With HSE06, we obtain for B on Ga's site next to B on Ga's site in wurtzite GaN in P63mc (charge +1, spin 1/2, about C1 symmetry, nucleus: B with 3 N at 1.52 to 1.53 Å, part of the defect, 2.92 Å from the atom with the most spin) (remark: in a test radical the isotropic part was over 25% off the all-electron value) an isotropic ¹¹B hyperfine coupling a of -0.28 MHz and an axial ¹¹B hyperfine coupling b (A∥ = a + 2b) of 0.71 MHz.
With harmonic transition-state theory on RPBE//rev-vdW-DF2, we obtain for *BH₃ → *BH₂ + *H over W(110) a log10 of the forward rate constant in s⁻¹ (200 °C) of 10.7, a log10 of the forward rate constant in s⁻¹ (300 °C) of 11.3, a log10 of the forward rate constant in s⁻¹ (400 °C) of 11.7, a log10 of the backward rate constant in s⁻¹ (300 °C, per site at unit coverages) of 7.8 and a log10 of the reaction probability per collision from the gas (300 °C) of 0.0.
With r2SCAN, we obtain for (1 1 -2 12)[1-100] STGB in hcp Ru (remark: not checked against measurements) a work of separation of 4.33 J/m².
Calculations on tetragonal ZrO₂:Ge (P42/nmc, Ge at 6.25% of cations) (clamped to the polar phase's (001) plane at -2% biaxial strain, in its own lowest orientation, one quasi-random Zr30Ge2O64 cell) with r2SCAN+rVV10 yield a mean Bader charge of Ge of 2.49 e, a mean Bader charge of Zr of 2.70 e and a mean Bader charge of O of -1.34 e.
With LDA, we obtain for orthorhombic antipolar Hf₀.₅Zr₀.₅O₂ (space group No. 61, Pbca) containing cerium on 6.25% of its cation sites (clamped to the polar phase's (111) plane at -3% biaxial strain, in its own lowest orientation, one quasi-random Hf15Zr15Ce2O64 cell) (remark: not checked against measurements) an energy relative to the polar Pca21 film of -12.3 meV per formula unit.
With PBEsol, we obtain for Be-doped anatase TiO₂ with 1 Be substituting for Ti and 1 oxygen vacancy per 16 formula units (lowest arrangement found, stress-free, space group P1, the ideal anatase cell's axes a ≤ b) (remark: the same calculation in PBEsol on the r2SCAN+rVV10 structure missed its lab check) an optical permittivity along a of 6.35, an optical permittivity along b of 6.21 and an optical permittivity along c of 5.81.
Calculations on Al_Lu in Al₂Lu in Fd-3m, No. 227 with RPBE + dilute-defect thermodynamics with r2SCAN vibrations (remark: not checked against measurements) yield a log10 of the equilibrium concentration per lattice site at 400 °C (stoichiometric crystal) of -9.8, a log10 of the equilibrium concentration per lattice site at 400 °C (0.2 at.% excess Al) of -2.7 and a log10 of the equilibrium concentration per lattice site at 400 °C (0.2 at.% excess Lu) of -16.9.
Calculations on the reaction Si-O + HCl → Si-Cl + H-O of one molecule with one Si-O bond in amorphous phase of SiO₂ (at one 1.61 Å bond picked as typical, with the attacked Si bonded to 4 O, and the leaving O to 2 Si at an angle of 158° to the bond) with r2SCAN+rVV10 (remark: this method missed its lab check on reaction energies; a learned potential made the glass) yield a reaction energy (from the free gas and the empty glass, negative if favourable) of 1.03 eV.